According to GGA-PBEsol, a 5-atom Ir cluster on W(110) (lowest form found, unreacted with the surface) (remark: the same calculation in r2SCAN+rVV10 missed its lab check) has a cluster binding energy per atom vs. separated adatoms on the surface (positive = bound) of 0.27 eV, a single-atom removal energy, referenced to an isolated adatom on the surface of 0.46 eV, an energy per metal atom referenced to the bulk phase of the metal of -0.32 eV, an E$_{bind}$ per atom, free-atom reference (positive = stable) of 8.70 eV and an E_3 + E_2 − E$_{N}$ (adsorbed clusters, N the total number of atoms) of 0.84 eV.
At the LAK on r2SCAN geometries level, an O atom (bonded to 1 In and 2 Ga; 3.79 Å from the defect) at an O vacancy holding one H (charge +1; as H on metal; the missing O was bonded to 2 In and 1 Zn; nearest metals In at 2.0 Å, Zn at 2.1 Å, In at 2.1 Å, Ga at 3.5 Å and In at 3.5 Å) in amorphous oxide with a metal composition of In:Ga:Zn = 4:2:3 (remark: such values missed their lab check; a learned potential made the glass) shows a ¹⁷O quadrupole coupling constant (C_Q) of 3.14 MHz.
At the RPBE on rescaled r2SCAN geometries level, a free-standing 0.8 nm thick (0001) film of MoP (space group P-6m2) (5 atomic layers, both faces Mo-terminated, with 5.5 O atoms/nm² adsorbed in an ordered layer on the top face, 300 K, current along [11-20]) (remark: not checked against measurements) shows a ballistic conductance per unit width for a Fermi level shift of -0.2 eV of 7.58 G₀/nm, a ballistic conductance per unit width for a Fermi level shift of -0.1 eV of 7.14 G₀/nm, a ballistic conductance per unit width for a Fermi level shift of +0.1 eV of 4.88 G₀/nm and a ballistic conductance per unit width for a Fermi level shift of +0.2 eV of 4.40 G₀/nm.
According to B2GP-PLYP-D3(BJ)//ωB97X-D3(BJ), gaseous IrMeCl3 (name: trichloro(methyl)iridium) (remark: not checked against measurements) has a vertical IE of 9.15 eV, an IE_ad of 8.67 eV and a vertical electron affinity of 2.95 eV.
According to ωB97M-V/SMD//B3LYP-D4, the first transition state in the aqueous cleavage of the Si-O bond of Si(CH3)3-OSi(OH)3 (a cluster model of a silylated oxide or low-k film) by HF (3 further explicit waters, etchant at 1 mol/L, associative path; at this point: Si-F forms and 2 H transfers) has a Wiberg index of the scissile Si–O bond to the leaving group of 0.48, an IAO-derived charge of the silicon center of 1.53 e, an IAO charge q(O) of the leaving atom of -1.02 e and a forming-bond Si–F Wiberg index of 0.27.
According to DD-RSH-CAM, Ca replacing Mo in 2H-MoS$_{2}$ (space group P6$_{3}$/mmc, hexagonal) has a (0/1-) charge transition level above the VBM of 0.16 eV and a (0/1-) charge transition level below the CBM of 1.31 eV.
According to transition-state theory on rev-vdW-DF2//r2SCAN+rVV10, (dimethylamino)trimethylsilane adsorbed on a-Al$_{2}$O$_{3}$ (7.2 OH/nm²) (1.11 nm² periodic slab model) (remark: not checked against measurements; one patch of a glass that a learned potential made; the slab has a lower form) has an activation energy for molecular desorption from the Arrhenius equation at 250 °C of 0.88 eV, a decadic logarithm of the molecular desorption rate constant in s⁻¹ at 150 °C of 9.6, a decadic logarithm of the molecular desorption rate constant in s⁻¹ at 250 °C of 11.6 and a decadic logarithm of the molecular desorption rate constant in s⁻¹ at 350 °C of 12.9.
According to ωB97M-V//ωB97X-D3(BJ), the reaction WCl$_{5}$(C$_{2}$H$_{4}$)⁺(g) → WCl$_{5}$⁺(g) + C$_{2}$H$_{4}$(g) (remark: not checked against measurements; far from the other functionals) has an E$_{diss}$ at 0 K of 0.57 eV.
At the r2SCAN + T-matrix and Boltzmann transport level, P replacing O in ZnInGaO$_{4}$ (space group R3m, rhombohedral) (ordered model, (3 Ga + 1 Zn)-coordinated O site, charge +1, P relaxed off the site, no free-carrier scattering, 1e20 defects/cm³, 300 K, relaxation-time approximation) (remark: this method missed its lab check on dopants that give free carriers; the defect's scattering is probably a little low; the real, disordered material conducts heat much less well) shows a frequency below which phonons carry 50% of the heat of 1.3 THz and a phonon mean free path ℓ at which the normalised accumulated κ is 50% of 270 nm.
At the ωB97M-V/SMD//B3LYP-D4 level, the aqueous cleavage of the Si-N bond of Si(NH2)2(OH)-NHSiH3 (a cluster model of silicon nitride) by HO2⁻ (keeping its O-O bond) (associative attack at 1 molar etchant, with 3 more water molecules included explicitly) (remark: this method missed its lab check; in ωB97M-V/SMD it lies below a neighboring minimum, so is no barrier from that side) shows a Gibbs free energy change from the isolated reactants to the second transition state (hydrogen transfer) at 25 °C of 31.5 kJ mol⁻¹.
At the r2SCAN+SOC level, LuPb$_{3}$ (space group Pm$\bar{3}$m, cubic) (relaxed using the r2SCAN functional) shows a v$_{F}$ (Fermi-surface average) of 7.64 ×10⁵ m/s.
According to r²SCAN, yttrium and tantalum co-doped HfO$_{2}$, monoclinic P21/c polymorph, 12.5% and 12.5% of cation sites respectively (fully relaxed, single Hf$_{24}$Y$_{4}$Ta$_{4}$O$_{64}$ SQS) (remark: not checked against measurements) has an average high-frequency dielectric constant ε$_{∞}$ of 4.60.
According to r²SCAN, substitutional N on the O site in amorphous In-Ga-O (In:Ga = 3:1) (charge +1, as N bonded to an O, with O bonded to In at 2.18 Å, In at 2.58 Å, and N bonded to In at 2.11 Å, In at 2.16 Å, In at 2.23 Å) (remark: a learned potential made the glass) has an O–N bond distance of 1.496 Å, a maximum harmonic wavenumber ν̃_max of the defect atoms, host held fixed of 798 cm^-1, a QTAIM charge of that O atom of -0.88 e and a QTAIM charge of that N atom of -0.85 e.
According to rev-vdW-DF2, the crystal-to-vapor transition 1/2 Mo$_{2}$(O$_{2}$CCF$_{3}$)$_{4}$ → MoC$_{4}$F$_{6}$O$_{4}$ (molecular solid crystallizing in P$\bar{1}$, primitive cell containing 1 formula unit) (remark: this method missed its lab check on differences between like compounds; probably too high, as the crystal has no thermal expansion or disorder; a very soft mode may overstate the entropy and pressure) has an entropy of sublimation at 298 K and 1 bar of 277 J/(mol K).
At the r2SCAN + Landauer transport level, the Σ19 (331)[1-10] symmetric tilt grain boundary in fcc Ag (remark: this method missed its lab check) shows an AR of 0.236 fΩ m², a R̄ of 17.4 % and an area-normalized Landauer conductance of 0.7389 ×10¹⁵ S/m².
According to r2SCAN+rVV10, the band of the C-N stretch of NH bonded to C and Ru (mixed with the bend of CH bonded to two C and Ru; one mode per cell) at the reacting site after the step aniline → NHPh* + H* (aniline dissociates at a bond to H) on clean Ru(0001) surface (slab model with a cell area of 1.0 nm²) (remark: such values missed their lab check in r2SCAN+rVV10; the product may have lower forms) has a harmonic frequency of 1270 cm^-1.
According to RPBE//rev-vdW-DF2, the reaction Ir(acac)(CO)2* → Ir(CH3C(O)CC(CH3)O)(CO)2* + H* on Ir(111) (acac: acetylacetonate) (remark: this method puts whole depositions too far uphill) has a reaction energy with each species adsorbed separately of 0.31 eV.
According to r2SCAN ΔSCF, the vacancy-Ge pair (v$_\text{O}$–Ge$_\text{Zr}$) in monoclinic ZrO$_{2}$ (space group P2$_{1}$/c, monoclinic) (charge -2, on the O site with 3 Zr at 2.05 to 2.16 Å, atom: Zr with 6 O at 2.05 to 2.30 Å, 2.2 Å from the defect) (remark: such values missed their lab check, which had only other elements; less sure, as charge may have moved towards the hole) has a Zr 3d core-level shift relative to the perfect crystal of -1.53 eV and a final-state term of the Zr 3d CLS (referenced to the defect-free bulk) of -0.71 eV.
According to ωB97M(2)//PBE0-D3(BJ), gaseous MoOBr2 has an energy of the broken-symmetry singlet relative to the triplet of 27.9 kJ/mol.
According to r2SCAN+rVV10, a slab model of the monoclinic Hf$_{0.5}$Zr$_{0.5}$O$_{2}$ (010) surface (P21/c, free-standing, 6 cation layers) (Hf planes alternating with Zr planes, NH$_{3}$ coverage: 1 per 27 Å² cell on each face) (remark: not checked against measurements; sensitive to the arrangement of H) has an average bond distance in metal layer 1 counting from the face with the higher vacuum energy of 2.135 Å, an average bond distance in metal layer 2 counting from the face with the higher vacuum energy of 2.133 Å, an average bond distance in metal layer 3 counting from the face with the higher vacuum energy of 2.136 Å, an average bond distance in metal layer 4 counting from the face with the higher vacuum energy of 2.135 Å, an average bond distance in metal layer 5 counting from the face with the higher vacuum energy of 2.133 Å and an average bond distance in metal layer 6 counting from the face with the higher vacuum energy of 2.136 Å.
According to ωB97M-V//ωB97X-D3(BJ), the gas-phase dissociative ionization e⁻ + AlMe(iPr) → Al(iPr) + CH3⁺ + 2 e⁻ (remark: not checked against measurements) has a thermochemical onset at 0 K of 11.54 eV.
At the LAK on r2SCAN geometries level, an O atom (bonded to 3 In at 2.06 to 2.12 Å) in amorphous In$_{2}$O$_{3}$ (a-In$_{2}$O$_{3}$) (quenched structure 3, no defects) (remark: such values missed their lab check; a learned potential made the glass) shows a ¹⁷O quadrupole coupling constant (C_Q) of 3.35 MHz.
According to ωB97M-V//ωB97X-D3(BJ), the unimolecular gas-phase decomposition of HfF$_{3}$(OH) to HfF$_{3}$ + OH (remark: not checked against measurements) has a bond dissociation energy (BDE) at 0 K of 5.80 eV.
According to transition-state theory on r2SCAN+rVV10, HfCl4 adsorbed on a full inhibitor layer of ethanol (bound by EtOH → C2H5O* + ½ H2; 5.4 per nm²) on bare Co(0001) (1.47 nm² cell, gas at 10 Pa) (remark: not checked against measurements; it binds more strongly between the inhibitors; rates may be too high at low temperature; with estimated vibrations) has a common logarithm of the fraction of sites occupied by the intact molecule at equilibrium at 250 °C, disregarding reactions of -9.8.
At the r2SCAN-D4/SMD//B3LYP-D4 level, acid hydrolysis of the In–O bond in the In$_{2}$O$_{3}$ cluster model In(OH)F(H$_{2}$O)-OIn(OH)$_{2}$(H$_{2}$O) by aqueous H$_{3}$O⁺ (3 additional explicit water molecules, 1 M etchant, hydrolysis) (remark: this method missed its lab check; the metal has fewer neighbors than in many solids, so may react far more easily than its film; the metal may hold too few waters; ωB97M-V's barriers on metals are below measured ones; forms with a further bridge, which can be much lower, were left out) shows a ΔG‡(25 °C, largest rise from reactants or any earlier minimum) of 51.4 kJ mol⁻¹ and a log10 of the reaction rate per bond in 1/s from the Eyring equation at 25 °C with 1 M etchant of 3.8.
At the r2SCAN-D4//ωB97X-D3(BJ) level, the gas-phase dissociative ionization e⁻ + LaCl3(OMe2) → LaCl2(OMe2)⁺ + Cl + 2 e⁻ (remark: not checked against measurements) shows a thermochemical onset at 0 K of 10.57 eV.
According to GGA-PBEsol, off-center Zr on Cu's site in CuAl2 (space group I4/mcm) (remark: not checked against measurements; a host atom left its site as it relaxed; may depend on the cell's size) has a relative formation energy of Zr (most stable site = 0) under extreme Cu-rich conditions, at which a native defect forms at no energy cost of 2.79 eV, a relative formation energy of Zr (most stable site = 0) under extreme Al-rich conditions, at which a native defect forms at no energy cost of 1.45 eV and a formation energy relative to the most stable Zr site, at the midpoint of the chemical potential range of 2.12 eV.
According to r²SCAN, the 12 non-hydroxyl O atoms (those within 4 Å of the defect) at interstitial H (charge -1; as a hydroxyl; nearest metals Zn at 2.3 Å, Zn at 2.4 Å, Zn at 2.5 Å, Zn at 2.7 Å and Zn at 2.9 Å) in In-Zn-O in the amorphous phase (In:Zn at. ratio 1:3) (remark: not checked against measurements; a learned potential made the glass; it may ionize in a larger cell; metals trap two of the electrons, and in HSE06 such forms are almost never as stable as charge +1; includes a lasting rearrangement of the glass; without the cell's charged background, about 0.2 eV higher per unit of positive charge) has a mean initial-state chemical shift in O 1s binding energy with respect to the same sites in the defect-free host of 0.06 eV.
According to r²SCAN, an O atom (bonded to 1 In and 2 Ga; 3.58 Å from the defect) at interstitial H (charge -1; as a hydroxyl; nearest metals Zn at 2.5 Å, Ga at 2.5 Å, In at 2.7 Å, Ga at 2.8 Å and Ga at 2.8 Å) in amorphous oxide with a metal composition of In:Ga:Zn = 2:2:1 (remark: not checked against measurements; a learned potential made the glass; metals trap two of the electrons, and in HSE06 such forms are almost never as stable as charge +1; without the cell's charged background, about 0.2 eV higher per unit of positive charge; with the core hole its sign may differ) has an initial-state chemical shift of the O 1s binding energy from its mean in the defect-free film of 0.54 eV and an initial-state oxygen 1s core-electron binding energy minus that of the same atom without the defect of -0.14 eV.
According to r2SCAN+rVV10, the reaction Mg-O + H2O → Mg-OH + H-O of one molecule with one Mg-O bond in non-crystalline CaMgSi$_{2}$O$_{6}$ (site-averaged over 3 representative bonds) (remark: this method missed its lab check on reaction energies; a learned potential made the glass; the search is unsure in glasses with a metal; at some sites the attacked bond doesn't fully break) has an overall reaction energy from the free gas molecule and guest-free glass to the product (negative if downhill) of 0.49 eV.
According to r2SCAN+rVV10, tBuCOOH adsorbed on amorphous SiO2 with 4.1 Si-CH3 per nm² (undissociated, 0.69 molecules/nm²) (remark: one small patch, and a learned potential made the glass; at best metastable, as a reacted form is lower in r2SCAN+rVV10) has a surface distortion energy of 0.03 eV, an energy cost of distorting the adsorbate from its free geometry to its adsorbed geometry of 0.04 eV, an interaction energy of the strained adsorbate and surface in the distortion/interaction analysis of -0.67 eV and an E$_{c}$^nl contribution to E$_{ads}$ of -0.26 eV.
According to LAK, Y3Cu4Ge4 (space group Immm) (r2SCAN structure, axes a < b < c) has an areal ballistic conductance for transport normal to the (001) plane of 0.185 ×10¹⁵ S/m², an areal ballistic conductance for transport normal to the (100) plane of 0.287 ×10¹⁵ S/m², an areal ballistic conductance for transport normal to the (010) plane of 0.218 ×10¹⁵ S/m², an areal ballistic conductance for transport normal to the (110) plane of 0.286 ×10¹⁵ S/m², an areal ballistic conductance for transport normal to the (101) plane of 0.285 ×10¹⁵ S/m² and an areal ballistic conductance for transport normal to the (011) plane of 0.222 ×10¹⁵ S/m².